{"formula": "La4PS2Te", "sg": "P2/m, no. 10", "xc": "r²SCAN+rVV10", "second-order elastic constant C46 [GPa]": 26.5}
{"formula": "Mn2Nb6Ti", "sg": "C2/m, no. 12", "xc": "r²SCAN", "second-order elastic constant C44 [GPa]": 47.4, "second-order elastic constant C55 [GPa]": 50.3, "second-order elastic constant C66 [GPa]": 44.0, "second-order elastic constant C15 [GPa]": 12.0, "second-order elastic constant C25 [GPa]": 7.3, "second-order elastic constant C35 [GPa]": 7.9}
{"formula": "O6Se2Th", "sg": "P21/c, no. 14", "xc": "r²SCAN", "second-order elastic constant C46 [GPa]": 8.8}
{"formula": "FeCoSi2", "sg": "Cm", "xc": "r²SCAN", "second-order elastic constant C11 [GPa]": 485, "second-order elastic constant C12 [GPa]": 144, "second-order elastic constant C13 [GPa]": 154, "second-order elastic constant C22 [GPa]": 380, "second-order elastic constant C23 [GPa]": 134, "second-order elastic constant C33 [GPa]": 408}
{"formula": "Li4O6OsSc", "sg": "C2, no. 5", "xc": "r²SCAN", "second-order elastic constant C11 [GPa]": 232, "second-order elastic constant C12 [GPa]": 61.5, "second-order elastic constant C13 [GPa]": 38.7, "second-order elastic constant C22 [GPa]": 224, "second-order elastic constant C23 [GPa]": 34.6, "second-order elastic constant C33 [GPa]": 189}
{"formula": "AuCu2Pt", "sg": "Cmmm, no. 65", "xc": "r²SCAN", "second-order elastic constant C44 [GPa]": 89.8, "second-order elastic constant C55 [GPa]": 55.4, "second-order elastic constant C66 [GPa]": 88.7}
{"formula": "CoPt3Si4Zr2", "sg": "P-4m2, no. 115", "xc": "r²SCAN", "second-order elastic constant C11 [GPa]": 268, "second-order elastic constant C12 [GPa]": 124, "second-order elastic constant C13 [GPa]": 134, "second-order elastic constant C33 [GPa]": 348, "second-order elastic constant C44 [GPa]": 94.4, "second-order elastic constant C66 [GPa]": 108}
{"formula": "O4TiV", "sg": "P21/c, no. 14", "xc": "r²SCAN+U", "second-order elastic constant C46 [GPa]": -50.2}
{"formula": "CCsN7", "sg": "P212121, no. 19", "xc": "r²SCAN", "second-order elastic constant C44 [GPa]": 4.4, "second-order elastic constant C55 [GPa]": 6.4, "second-order elastic constant C66 [GPa]": 8.0}
{"formula": "Cu2Ge4Y3", "sg": "C2/m, no. 12", "xc": "r²SCAN", "second-order elastic constant C44 [GPa]": 65.5, "second-order elastic constant C55 [GPa]": 57.9, "second-order elastic constant C66 [GPa]": 62.7, "second-order elastic constant C15 [GPa]": -17.3, "second-order elastic constant C25 [GPa]": -6.6, "second-order elastic constant C35 [GPa]": -22.0}
{"formula": "Bi2O6TiZn", "sg": "Cm, no. 8", "xc": "r²SCAN+rVV10", "second-order elastic constant C46 [GPa]": 8.2}
{"formula": "O9Sr3V2Zr", "sg": "C2, no. 5", "xc": "r²SCAN+U", "second-order elastic constant C44 [GPa]": 97.9, "second-order elastic constant C55 [GPa]": 102, "second-order elastic constant C66 [GPa]": 96.8, "second-order elastic constant C15 [GPa]": -4.2, "second-order elastic constant C25 [GPa]": 10.9, "second-order elastic constant C35 [GPa]": 3.4}
{"formula": "Cs2Se6Y2Zr", "sg": "C2/m, no. 12", "xc": "r²SCAN+rVV10", "second-order elastic constant C11 [GPa]": 72.8, "second-order elastic constant C12 [GPa]": 20.2, "second-order elastic constant C13 [GPa]": 15.7, "second-order elastic constant C22 [GPa]": 75.4, "second-order elastic constant C23 [GPa]": 16.5, "second-order elastic constant C33 [GPa]": 57.7}
{"formula": "Ba3Hf2O7", "sg": "I4/mmm, no. 139", "xc": "r²SCAN", "second-order elastic constant C11 [GPa]": 277, "second-order elastic constant C12 [GPa]": 68.9, "second-order elastic constant C13 [GPa]": 73.1, "second-order elastic constant C33 [GPa]": 231, "second-order elastic constant C44 [GPa]": 56.5, "second-order elastic constant C66 [GPa]": 80.2}
{"formula": "Ir2LaSc2", "sg": "I4/mmm, no. 139", "xc": "r²SCAN", "remark": "elastically unstable", "second-order elastic constant C11 [GPa]": 143, "second-order elastic constant C12 [GPa]": 85.2, "second-order elastic constant C13 [GPa]": 91.2, "second-order elastic constant C33 [GPa]": 186, "second-order elastic constant C44 [GPa]": -8.3, "second-order elastic constant C66 [GPa]": 44.2}
{"formula": "NOSe2Y3", "sg": "C2/m, no. 12", "xc": "r²SCAN", "second-order elastic constant C11 [GPa]": 150, "second-order elastic constant C12 [GPa]": 46.2, "second-order elastic constant C13 [GPa]": 40.1, "second-order elastic constant C22 [GPa]": 167, "second-order elastic constant C23 [GPa]": 59.3, "second-order elastic constant C33 [GPa]": 143}
{"formula": "ScY5", "sg": "Amm2, no. 38", "xc": "r²SCAN", "second-order elastic constant C44 [GPa]": 27.3, "second-order elastic constant C55 [GPa]": 26.7, "second-order elastic constant C66 [GPa]": 27.8}
{"formula": "Ag3Ca3P2Si", "sg": "P-62m, no. 189", "xc": "r²SCAN", "second-order elastic constant C11 [GPa]": 114, "second-order elastic constant C12 [GPa]": 41.7, "second-order elastic constant C13 [GPa]": 52.6, "second-order elastic constant C33 [GPa]": 128, "second-order elastic constant C44 [GPa]": 54.0}
{"formula": "LaMn2O7Sr2", "sg": "I4mm, no. 107", "xc": "r²SCAN+U", "second-order elastic constant C11 [GPa]": 259, "second-order elastic constant C12 [GPa]": 85.7, "second-order elastic constant C13 [GPa]": 110, "second-order elastic constant C33 [GPa]": 264, "second-order elastic constant C44 [GPa]": 86.8, "second-order elastic constant C66 [GPa]": 91.7}
{"formula": "C12H16O2", "sg": "P-1, no. 2", "xc": "r²SCAN+rVV10", "second-order elastic constant C44 [GPa]": 6.3, "second-order elastic constant C55 [GPa]": 4.8, "second-order elastic constant C66 [GPa]": 9.1, "second-order elastic constant C14 [GPa]": 0.4, "second-order elastic constant C15 [GPa]": -0.3, "second-order elastic constant C16 [GPa]": 0.1}
{"formula": "Y6C2NSe3", "sg": "C2/m", "xc": "r²SCAN", "second-order elastic constant C11 [GPa]": 202, "second-order elastic constant C12 [GPa]": 61.3, "second-order elastic constant C13 [GPa]": 59.6, "second-order elastic constant C22 [GPa]": 202, "second-order elastic constant C23 [GPa]": 60.0, "second-order elastic constant C33 [GPa]": 203}
{"formula": "IrRuScSn", "sg": "F-43m, no. 216", "xc": "r²SCAN", "second-order elastic constant C11 [GPa]": 330, "second-order elastic constant C12 [GPa]": 132, "second-order elastic constant C44 [GPa]": 116}
{"formula": "Br3Ti", "sg": "P-1, no. 2", "xc": "r²SCAN+U+rVV10", "second-order elastic constant C24 [GPa]": 0.0, "second-order elastic constant C25 [GPa]": 1.4, "second-order elastic constant C26 [GPa]": 0.0, "second-order elastic constant C34 [GPa]": -0.1, "second-order elastic constant C35 [GPa]": -0.3, "second-order elastic constant C36 [GPa]": 0.1}
{"formula": "Al3InN4", "sg": "Cm, no. 8", "xc": "r²SCAN", "second-order elastic constant C46 [GPa]": -5.1}
{"formula": "Ga4NiSc", "sg": "Cmcm, no. 63", "xc": "r²SCAN", "second-order elastic constant C11 [GPa]": 172, "second-order elastic constant C12 [GPa]": 51.1, "second-order elastic constant C13 [GPa]": 88.5, "second-order elastic constant C22 [GPa]": 209, "second-order elastic constant C23 [GPa]": 70.9, "second-order elastic constant C33 [GPa]": 142}
{"formula": "Mn2O4Sr2Te", "sg": "Pnma, no. 62", "xc": "r²SCAN", "second-order elastic constant C11 [GPa]": 121, "second-order elastic constant C12 [GPa]": 36.7, "second-order elastic constant C13 [GPa]": 55.9, "second-order elastic constant C22 [GPa]": 142, "second-order elastic constant C23 [GPa]": 40.0, "second-order elastic constant C33 [GPa]": 119}
{"formula": "K2P2Ti", "sg": "Ibam, no. 72", "xc": "r²SCAN+rVV10", "second-order elastic constant C11 [GPa]": 39.0, "second-order elastic constant C12 [GPa]": 22.5, "second-order elastic constant C13 [GPa]": 15.1, "second-order elastic constant C22 [GPa]": 48.3, "second-order elastic constant C23 [GPa]": 9.7, "second-order elastic constant C33 [GPa]": 83.8}
{"formula": "Ni7Pt3", "sg": "Pmm2", "xc": "r²SCAN", "second-order elastic constant C11 [GPa]": 368, "second-order elastic constant C12 [GPa]": 172, "second-order elastic constant C13 [GPa]": 152, "second-order elastic constant C22 [GPa]": 258, "second-order elastic constant C23 [GPa]": 205, "second-order elastic constant C33 [GPa]": 324}
{"formula": "IrSn3Y3", "sg": "C2/m, no. 12", "xc": "r²SCAN", "second-order elastic constant C46 [GPa]": 3.4}
{"formula": "AlGa3Ni3Pd", "sg": "R3, no. 146", "xc": "r²SCAN", "second-order elastic constant C11 [GPa]": 249, "second-order elastic constant C12 [GPa]": 114, "second-order elastic constant C13 [GPa]": 126, "second-order elastic constant C33 [GPa]": 238, "second-order elastic constant C44 [GPa]": 77.5, "second-order elastic constant C14 [GPa]": 2.0}
{"formula": "Bi2Hf3MnZr3", "sg": "P-62m, no. 189", "xc": "r²SCAN", "second-order elastic constant C11 [GPa]": 185, "second-order elastic constant C12 [GPa]": 86.0, "second-order elastic constant C13 [GPa]": 73.6, "second-order elastic constant C33 [GPa]": 129, "second-order elastic constant C44 [GPa]": 77.0}
{"formula": "InSb3Zr2", "sg": "P-4m2, no. 115", "xc": "r²SCAN", "second-order elastic constant C11 [GPa]": 161, "second-order elastic constant C12 [GPa]": 67.7, "second-order elastic constant C13 [GPa]": 49.7, "second-order elastic constant C33 [GPa]": 170, "second-order elastic constant C44 [GPa]": 38.7, "second-order elastic constant C66 [GPa]": 93.1}